Calculated properties

## Ir(CH<sub>2</sub>CHCH<sub>2</sub>)(CO)<sub>2</sub>* → Ir(CO)<sub>2</sub>* + CH<sub>2</sub>CHCH<sub>2</sub>* on Ir(100)
rev-vdW-DF2 results
remark: this method puts whole depositions too far uphill
reaction energy for separately adsorbed reactants and products: -0.34 eV

## unsupported 6-cation-layer HfO<sub>2</sub> (001) slab cleaved from the antipolar Pbca phase, indices referred to a 10.0 × 5.2 × 5.0 Å cell, clean surfaces, 2 La substituting for Hf and 1 O vacancy per 52 Å² surface cell, dopants in the second cation layer from the surface
one-shot HSE06 on r2SCAN+rVV10 orbitals and geometries results
remark: not checked against measurements; includes a lasting rearrangement of the host; the k-mesh can miss a band edge
E<sub>vac</sub> − E<sub>VBM</sub> at the surface closest to the dopants: 7.32 eV
ionization energy at the surface far from the dopants: 7.84 eV
dopant-side electron affinity: 2.11 eV
depth of the conduction band minimum below the vacuum level of the far face: 2.62 eV
computed VBM–CBM gap (counting any surface states): 5.21 eV

## CoSi<sub>2</sub>(111) (bare, Si-Co-Si termination), surface Si atom (bonded to 4 Co and 2 Si, and to Ti of the adsorbate; 1.4 Å below the adsorbate-free surface's top heavy atom) beside reacted TiI4 (split into I3Ti (on Co and Si) and I (on Co and Si)), at a coverage of 0.91/nm²
r2SCAN+rVV10 results
remark: other products may be lower
shortest Si-Co bond distance: 2.23 angstrom
longest Si–Co bond length: 2.39 angstrom
smallest bonded Si–Si distance: 2.59 angstrom
length of the longest silicon–silicon bond: 2.61 angstrom
r(Si_surf–Ti_ads): 2.68 angstrom

## a-In–Ga–Zn–O with cation ratio In:Ga:Zn = 3:1:1, O atom (bonded to 2 In and 1 Ga; to 2 In and 2 Ga without the defect; 2.94 Å from the defect) at interstitial H (charge -1; as a hydroxyl; nearest metals Ga at 2.5 Å, In at 2.7 Å, Ga at 2.7 Å, In at 2.9 Å and Ga at 3.1 Å)
DFT (r2SCAN) results
remark: such values missed their lab check; a learned potential made the glass; it may ionize in a larger cell; metals trap two of the electrons, and in HSE06 such forms are almost never as stable as charge +1; includes a lasting rearrangement of the glass
NQCC C_Q for ¹⁷O: 3.45 MHz
quadrupolar asymmetry: 0.87

## ordered AlSb<sub>0.5</sub>As<sub>0.5</sub> (P-4m2, no. 115), interstitial W (W<sub>i</sub>), alloy with an ordered atomic arrangement
r2SCAN+rVV10 with HSE06 band edges results
remark: a lower state may be missing; spin-orbit coupling matters here, and is left out; less sure for a partly filled d or f shell; a charge may not be stable
E(2+/1+) - E<sub>VBM</sub>: 0.29 eV
E<sub>CBM</sub> - E(2+/1+): 1.04 eV

## amorphous InGaO_x (In/Ga = 1/2), 13 O atoms (those within 4 Å of the defect) at an O vacancy (charge 0; the missing O was bonded to 1 In and 2 Ga; nearest metals Ga at 1.5 Å, In at 1.5 Å, Ga at 2.5 Å, Ga at 3.3 Å and In at 3.4 Å)
DFT (r2SCAN) results
remark: not checked against measurements; a learned potential made the glass
site-averaged initial-state O 1s CLBE shift relative to the same sites without the defect: -0.07 eV

## hydroxylated α-cristobalite SiO<sub>2</sub>(101) (single silanols, 4.9 OH/nm²), band of the bend of OH bonded to Si (mixed with the Si-O stretch of OH bonded to Si; motion of the slab's own bonds; one mode per cell) at the reacting site before the step O-H* + SiH2I2 → O-SiH2I* + HI, cell covering 1.6 square nanometres
r2SCAN+rVV10 results
portion of the band attributable to the stated motion: 61 %

## ScAl (Pm-3m, no. 221), La impurity, rich limits from the elemental reference phases or the onset of spontaneous vacancy formation, neglecting secondary compound phases
PBEsol on r2SCAN geometries results
remark: the same calculation in r2SCAN missed its lab check; may not be converged with the cell's size; this route is in doubt
equilibrium activation energy for diffusion by the Sc vacancy mechanism, relative to its most stable site (Sc-rich limit): 2.92 eV
Sc-rich equilibrium activation enthalpy of diffusion via V_Al, with its most stable site as the zero of energy: 3.36 eV
Al-rich equilibrium activation enthalpy of diffusion via V_Sc, with its most stable site as the zero of energy: 1.98 eV
equilibrium activation energy for diffusion by the Al vacancy mechanism, relative to its most stable site (Al-rich limit): 6.16 eV

## O dangling bond (backed by one Ge) with added H near the interface of GeO2 on Ge(111), a-GeO<sub>2</sub> side of interface 2, d = 5.3 Å
DFT (r2SCAN) results
remark: one site in one model; a lower structure may be missing; not checked against measurements
H binding energy (positive if bound) relative to interstitial H 4.7 Å into amorphous GeO<sub>2</sub>, Fermi level at the VBM of Ge: 2.05 eV
hydrogen binding energy relative to the interstitial 4.7 Å inside amorphous GeO<sub>2</sub>, with the Fermi level at the middle of the Ge band gap (positive if bound): 2.05 eV
energy gained by binding H, relative to interstitial H 4.7 Å into a-GeO<sub>2</sub>, for E<sub>F</sub> at the Ge conduction-band edge: 2.05 eV

## monoclinic HfO<sub>2</sub>, W–Zr defect pair (W<sub>Hf</sub>–Zr<sub>Hf</sub>), charge +2, atom: Zr with 7 O at 2.04 to 2.28 Å, part of the defect
DFT (r2SCAN) results
net Bader charge on Zr in the ground state: 2.67 e

## a-In–Ga–Zn–O with cation ratio In:Ga:Zn = 3:2:1, Zn atom (neighbours O at 1.92, 1.93, 2.02 and 2.03 Å; nearest metal Zn at 2.74 Å; 2.27 Å from the defect) at interstitial H (charge +1; as a hydroxyl; nearest metals Zn at 2.3 Å, In at 2.4 Å, In at 2.6 Å, In at 2.7 Å and In at 3.5 Å)
LAK on r2SCAN geometries results
remark: such values missed their lab check; a learned potential made the glass
electric quadrupole interaction constant C_Q(⁶⁷Zn): -22.6 MHz
quadrupolar asymmetry: 0.89

## gas-phase conversion of SiH<sub>2</sub>I<sub>2</sub> to SiHCl<sub>2</sub>SiHI<sub>2</sub> via silylation by SiH<sub>2</sub>Cl<sub>2</sub> with release of H<sub>2</sub>
ωB97X-D3(BJ) results
entropy of the singlet transition state relative to the separated reactants at 298 K and 1 bar: -159.8 J/(mol K)
zero-point energy correction to the activation enthalpy from separated reactants (singlet pathway): -4.5 kJ/mol

## OH-terminated m-ZrO<sub>2</sub>(-111) (4.5 bridging OH nm⁻²), C atom (bonded to 3 H and C; one of 3 alike) of intact adsorbed NEt3, at a coverage of 0.75/nm²
PBEsol ΔSCF on r2SCAN+rVV10 geometries results
remark: not checked against measurements
core-level C 1s binding-energy shift (relative to C bonded to 3 H and C in gaseous NEt3): -0.41 eV

## reaction [WO<sub>4</sub>]²⁻ + C<sub>2</sub>H<sub>4</sub>O<sub>3</sub> ⇌ [WO<sub>2</sub>(C<sub>2</sub>H<sub>2</sub>O<sub>3</sub>)(OH)<sub>2</sub>]²⁻ in aqueous solution, ligand, in any protonation state: glycolate
PBE0-D3(BJ)/SMD//B3LYP-D4 with no outer waters results
remark: not checked against measurements, and ωB97M-V/SMD's mean absolute error on binding constants is 9.3 log units
log10(K<sub>eq</sub>) at T = 25 °C: 3.5

## Ge(110)-Cl surface, reaction AsH3(g) + Cl* → AsH2* + HCl(g) (exchange with a surface group; the two bonds swap partners) at a surface Ge atom, cell cross-section 1.36 nm² parallel to the surface
ωB97M-V//r2SCAN+rVV10 with a CCSD(T) cluster correction results
remark: not checked against measurements; includes the strain of a crowded layer
E<sub>a</sub> (relative to the adsorbed state): 2.26 eV
TS energy vs. separated reactants: 2.04 eV
ΔE‡_rev (adsorbed products): 2.51 eV
overall energy barrier including desorption (largest rise from any state to a later one): 2.26 eV

## CH<sub>3</sub>CCH<sub>2</sub> adsorbed on the Hf/N-terminated HfN(100) surface
r2SCAN+rVV10//rev-vdW-DF2 results
remark: the same calculation in rev-vdW-DF2 missed its lab check
ΔE<sub>form</sub> (ref. CH<sub>4</sub>(g) and H<sub>2</sub>(g)): 2.52 eV

## 4H-SiC (P63mc) with Tl on 2.78% of the C sites (1.3×10²¹ cm⁻³), periodic array of neutral dopants, site beside 4 Si (hexagonal), at the undoped r2SCAN lattice, site symmetry 3m, no spin-orbit coupling
LAK on r2SCAN geometries results
remark: not checked against measurements; another form is close in energy, and other methods may prefer it
valence-band shift ΔE<sub>v</sub> relative to the undoped crystal, aligned at the host cores: -0.178 eV
Bloch character retained by the valence band edge: 81 %
percentage contribution of thallium to the valence band maximum (VBM): 0.7 %
E<sub>v</sub>(minority spin) − E<sub>v</sub>(majority spin): 0.012 eV
doping-induced conduction band edge shift (aligned at the host cores): -0.036 eV
spectral weight retained by the conduction band edge: 84 %

## hydroxylated wz-ZnO(0001) (5.6 μ-OH nm⁻²), surface Zn atom (bonded to 4 O; 1.3 Å below the adsorbate-free surface's top heavy atom) beside the adsorbed product of the step O-H* + Sn(OMe)4 → O-Sn(OMe)3* + MeOH, at a coverage of 0.92/nm²
r2SCAN ΔSCF on r2SCAN+rVV10 geometries results
remark: its lab check passed, but had no case like this; the slab has an unscreened polarization field; the slab's own field lowers the top's lines by roughly 0.2 eV against the substrate's; the product may have lower forms
XPS chemical shift of Zn 2p3/2 from the substrate component: 0.69 eV
initial-state contribution to the substrate-referenced zinc 2p3/2 binding-energy shift: 0.52 eV

## Nb<sub>4</sub>N<sub>3</sub> (I4/mmm, no. 139), Sc diffusion by exchange with a vacancy, replacing niobium, with a niobium-site vacancy as its partner
RPBE on r2SCAN geometries results
remark: not checked against measurements
binding energy of the solute–vacancy pair (positive values mean binding): 0.07 eV

## otherwise H-terminated diamond(111), reaction Br* + H* → HBr(g) (recombinative desorption) at two neighbouring top atoms (C-Br and C-H), calculated in a cell of 0.88 square nanometers
r2SCAN+rVV10 results
remark: a structure isn't fully relaxed; its k-points omit Γ, so the gap may be too wide
slab HOMO energy vs. vacuum after reaction (any gas-phase product removed): -3.98 eV
lowest unoccupied eigenvalue of the final-state slab (E<sub>vac</sub> = 0, any gas-phase product removed): -1.88 eV

## bare Cu(100) surface, band of the antisymmetric C-H stretch of CH3 bonded to N (2 modes per cell) at the reacting site after the step SiMe3(NMe2) → SiMe3* + NMe2*, cell covering 1.0 square nanometres
rev-vdW-DF2 results
remark: the product may have lower forms
average bond length for the stretching mode: 1.109 angstrom

## reaction Ru(CH3)Cp(CO)2* → Ru(CH3)(CO)2* + (Cp)* on Ru(0001) precovered with 6.3 CH3 per nm², 1.59 nm² of surface per periodic cell
r2SCAN+rVV10//rev-vdW-DF2 results
remark: the same calculation in rev-vdW-DF2 missed its lab check on clean surfaces' barriers; the layer rearranges into a higher form than its reference, and a lower one may exist; the search may have missed a lower arrangement of the layer; a lower path may have been missed; only an estimate, as no saddle converged
activation energy (E<sub>a</sub>) relative to the adsorbed reactant state: 2.20 eV
TS energy vs. gas-phase reactant: 0.58 eV

## oxygen vacancy (V_O) in the vicinity of the SiO<sub>2</sub>/Ge(001) interface, 0.5 Å into the amorphous SiO2 from interface 1, total charge 0, reaction: Si-Ge + H2O → Si-OH + H-Ge
HSE06 + transition-state theory with a kT/h prefactor results
remark: one path at one site in one model; may include a change elsewhere in the stack; more than one step, with one saddle converged; not checked against measurements
common logarithm of the forward rate coefficient in s⁻¹, with zero-point correction, at 125 °C: -0.1
common logarithm of the forward rate coefficient in s⁻¹, with zero-point correction, at 400 °C: 5.5
decadic logarithm of the ZPVE-corrected rate constant of the reverse reaction in s⁻¹ at 125 °C: -4.9
decadic logarithm of the ZPVE-corrected rate constant of the reverse reaction in s⁻¹ at 400 °C: 2.6

## amorphous In-Ga-Zn oxide (In:Ga:Zn = 1:4:1), Ga atom (bonded to 4 O; 3.20 Å from the defect) at an O vacancy holding one H (charge +1; as H on metal; the missing O was bonded to 1 In and 2 Ga; nearest metals Ga at 2.1 Å, In at 2.5 Å, Ga at 2.6 Å, Ga at 3.2 Å and Ga at 3.4 Å)
HSE06 on r2SCAN geometries results
remark: such values missed their lab check; a learned potential made the glass
⁷¹Ga quadrupolar coupling constant C_Q: -10.9 MHz

## hydroxylated hexagonal La<sub>2</sub>O<sub>3</sub>(0001) with a surface OH concentration of 10.0 × 10¹⁴ cm⁻², surface O atom (bonded to H and 2 La; accepting an H bond from O; 0.2 Å above the adsorbate-free surface's top heavy atom) beside intact adsorbed MeOH, at a coverage of 0.83/nm²
r2SCAN on r2SCAN+rVV10 geometries results
remark: one of several forms of this termination; the surface is metastable, as it has a lower form; a bond of the surface opens; a little less sure, as it converged slowly
Bader charge of O with the core hole (hole charge included): -0.82 e

## In substituting for Si near the a-SiO<sub>2</sub>/a-InGaZnO<sub>4</sub> interface, 2.1 Å into the amorphous SiO2 from interface 1, at a site bonded to 4 O, Fermi level at the VBM of amorphous InGaZnO4, against tetragonal In and Si
HISS results
remark: one site in one model; a hybrid's energy for a metal is a doubtful reference; not checked against measurements
formation energy of the 0 charge state: 7.62 eV

## Cu on a Ni site at the Σ5 (310)[001] symmetric tilt grain boundary of CaF2-type NiSi<sub>2</sub>, solute coverage of one atom per 0.92 nm²
DFT-PBEsol results
remark: not checked against measurements
segregation energy at the most stable site, relative to a substitutional site in bulk NiSi<sub>2</sub> (negative = favorable segregation): -1.28 eV

## ZnSe, interstitial H (H<sub>i</sub>), overall spin moment 0 μB when the defect charge is +1, 1 μB when it is 0
HISS results
remark: a lower electronic state was found; one charge is never the lowest (negative U); one vibration describes it poorly; such barriers missed their lab check, and real ones can be far lower
classical barrier to electron trapping by the defect in charge state +1, from configuration-coordinate curves: 0.34 eV
classical barrier to hole trapping by the defect in charge state 0, from configuration-coordinate curves: 0.17 eV

## wurtzite-type BeO, stress-free, uniform polarization reversal through the layered hexagonal structure
DFT (r2SCAN) results
remark: the same calculation in r2SCAN+rVV10 missed its lab check; the saddle didn't fully converge; real films switch at far lower fields
homogeneous-switching coercive field from the path's steepest slope, forward: 50.0 MV/cm
intrinsic coercive field from the maximum slope of the switching path, backward: 51.5 MV/cm

## reaction Ti(N(CH3)2)2Cl2* → Ti(N(CH3)2)2Cl* + Cl* on Al-terminated Al3Ti(110) precovered with 5.0 C2H5 per nm², 1.4 nm² of surface per periodic cell
r2SCAN+rVV10//rev-vdW-DF2 results
remark: the same calculation in rev-vdW-DF2 missed its lab check on clean surfaces' barriers; only an estimate, as no saddle converged
activation energy (E<sub>a</sub>) relative to the adsorbed reactant state: 0.72 eV
TS energy vs. gas-phase reactant: 0.17 eV

## the reaction MoO2I2* → MoOI2* + O* on Mo(110) precovered with 10.7 Si per nm², 1.12 nm² cell
r2SCAN+rVV10//rev-vdW-DF2 results
remark: the same calculation in rev-vdW-DF2 missed its lab check on clean surfaces' barriers; the surface itself rearranges; the layer rearranges into a higher form than its reference, and a lower one may exist; DFT didn't follow the whole path; a reactant or product has no intact minimum
TS energy vs. gas-phase reactant: -4.03 eV
transition-state destabilization relative to the clean surface, both energies referenced to the gas (positive = less stable): 2.52 eV

## amorphous In-Ga oxide (In:Ga = 2:1), O atom (bonded to 3 In and 1 Ga; 3.57 Å from the defect) at an O vacancy (charge +2; the missing O was bonded to 3 In; nearest metals In at 1.8 Å, In at 2.1 Å, In at 2.5 Å, In at 3.3 Å and Ga at 3.3 Å)
DFT (r2SCAN) results
remark: not checked against measurements; a learned potential made the glass; includes a lasting rearrangement of the glass; without the cell's charged background, about 0.2 eV higher per unit of positive charge; with the core hole its sign may differ
initial-state chemical shift of the O 1s binding energy from its mean in the defect-free film: -0.42 eV
O 1s binding energy shift in the initial-state approximation, relative to the same atom without the defect: 0.07 eV